Calculated properties

| crystal | space group | system | functional | remark | result |
|---|---|---|---|---|---|
| PbZr3O8 | I-42m, No. 121 | - | evGW0@r2SCAN | - | theoretical widest band gap in the vicinity of the Fermi level 3.662 eV; theoretical gap between the highest occupied and lowest unoccupied levels 3.662 eV |
| ZrSn3Te7S | Pm | - | r2SCAN+D3(BJ) | doubtful: it includes the strain energy of another functional's geometry | formation enthalpy -0.39 eV atom⁻¹ |
| Ge7S2Te5 | Cm, No. 8 | arsenic at the tellurium position (As_{Te}) (site 3 of 5), substituted fraction x = 1/15 | GGA-PBEsol | doubtful: it relaxed to a cell whose proportions differ from the given one's by over 8% | ΔE_sub 0.61 eV |
| VTiW2O8 | P2/m, No. 10 | - | OFR2 | not the ground state | electronic density of states near the Fermi level (within about 0.4 eV) 0.439 states/eV per atom; spin polarisation near the Fermi level 27.85 %; largest local magnetic moment (spin contribution) 1.890 μ_B |
| PbGe4O9 | C2 | neutral O vacancy (site 5 of 5), 28-atom cell | GW (G0W0@PBEsol) | - | theoretical widest band gap in the vicinity of the Fermi level 4.093 eV; theoretical gap between the highest occupied and lowest unoccupied levels 4.093 eV |
| AuAsO3 | C2/m, No. 12 | - | HSE | - | theoretical min. direct gap 0.334 eV; orientationally averaged effective hole mass (harmonic average) 0.754 m_e |
| NbAg3Se2Te2 | Cmm2, No. 35 | neutral niobium antisite on the tellurium site (Nb_{Te}), supercell size: 32 atoms | r2SCAN+D3(BJ) | - | M_tot per cell 3 μ_B; largest local magnetic moment (spin contribution) 1.959 μ_B |
| CdI2 | R-3m, No. 166 | 2D sheet, 4-layer | HSE06+D3 | - | cleaving energy 0.14 J m-2 |